Simulation summary

We ran r2SCAN on Mg2Zn2Si5P7 (No. 3) and found that its largest atomic magnetic moment is 0.16 Bohr magnetons, its magnetization is 0.00 T and its energetic preference for ferromagnetism over the lowest-lying alternative ordering is -8 meV per magnetic atom.
When rocksalt chromium(II) sulfide is calculated with r2SCAN, the largest atomic magnetic moment is 3.46 Bohr magnetons, the magnetization is 0.00 T, the magnitude of the spin polarization at the Fermi level is 0.0 % and the energetic preference for ferromagnetism over the lowest-lying alternative ordering is -72 meV per magnetic atom. In the lab, CrS (monoclinic, C2/c) shows an ordered moment of 3.4 μB (for Cr, neutron diffraction).
We ran r2SCAN+rVV10 on Na7InS3 (P4/nmm) and found that its largest atomic magnetic moment is 0.09 Bohr magnetons, its magnetization is 0.00 T, its magnitude of the spin polarization at the Fermi level is 0.0 % and its energetic preference for ferromagnetism over the lowest-lying alternative ordering is 5 meV per magnetic atom.
When LaYFe4B4 (No. 123) is calculated with r2SCAN, the largest atomic magnetic moment is 1.53 Bohr magnetons, the magnetization is 0.00 T, the magnitude of the spin polarization at the Fermi level is 0.0 % and the energetic preference for ferromagnetism over the lowest-lying alternative ordering is -7 meV per magnetic atom.